{"compound": "Ru(0001) + 7.9 I/nm² (adsorbed on the bare surface)", "system": "removal of one surface atom as RuI3(g), periodic surface cell, 0.76 nm² in area", "method": "r²SCAN+rVV10", "remark": "not checked against measurements; an upper bound", "E_removal (easiest site found, any ligands from the surface) [eV]": 5.56}
{"compound": "initially clean Si(111)-(2×2) adatom–rest-atom surface after adsorption of 7.8 Cl atoms per nm²", "system": "removal of one surface atom as SiCl2(g), periodic surface cell, 1.53 nm² in area", "method": "HSE06//r²SCAN+rVV10", "remark": "not checked against measurements; a rebuilt layer, which a real surface needn't reach; an upper bound", "E_removal (easiest site found, any ligands from the surface) [eV]": 3.23}
{"compound": "partially F-substituted Ge(100)-(2×1):H (one H per dimer atom, 1.6 H nm⁻² exchanged for F)", "system": "removal of one surface atom as GeF(g), periodic surface cell, 1.28 nm² in area", "method": "RPBE//r²SCAN+rVV10", "remark": "not checked against measurements; an upper bound", "E_removal (easiest site found, any ligands from the surface) [eV]": 3.69}
{"compound": "initially bare Ag(111), after adsorbing 1.2 O per nm²", "system": "removal of one surface atom as Ag(g), 0.86 nm² cell", "method": "RPBE//r²SCAN+rVV10", "remark": "not checked against measurements; an upper bound", "E_removal (easiest site found, any ligands from the surface) [eV]": 2.43}
{"compound": "initially bare tetragonal SrTiO3(001), SrO-ended, after adsorbing 9.9 HCl per nm²", "system": "removal of one surface atom as SrCl2(g), 1.21 nm² cell", "method": "rev-vdW-DF2//r²SCAN+rVV10", "remark": "not checked against measurements; a rebuilt layer, which a real surface needn't reach; an upper bound", "E_removal (easiest site found, any ligands from the surface) [eV]": 3.28}
{"compound": "rearranged form of amorphous SiO2 with free OH, after adsorbing 2.8 HCl per nm²", "system": "removal of one surface atom as H2O(g), 1.45 nm² cell", "method": "HSE06//r²SCAN+rVV10", "remark": "not checked against measurements; a rebuilt layer, which a real surface needn't reach; an upper bound; one patch of a glass that a learned potential made", "E_removal (easiest site found, any ligands from the surface) [eV]": 0.61}
{"compound": "surface of amorphous HfO2, initially clean, with HF adsorbed at an areal density of 15.1 nm⁻²", "system": "removal of one surface atom as HfF4(g), periodic surface cell, 1.20 nm² in area", "method": "RPBE//r²SCAN+rVV10", "remark": "not checked against measurements; a rebuilt layer, which a real surface needn't reach; an upper bound; one patch of a glass that a learned potential made", "E_removal (easiest site found, any ligands from the surface) [eV]": 1.34}
{"compound": "4H polytype SiC(11-20), adsorbed F coverage 22.4 nm⁻² on the initially clean surface", "system": "removal of one surface atom as SiF4(g), periodic surface cell, 1.07 nm² in area", "method": "HSE06//r²SCAN+rVV10", "remark": "not checked against measurements; a rebuilt layer, which a real surface needn't reach; an upper bound", "E_removal (easiest site found, any ligands from the surface) [eV]": 1.91}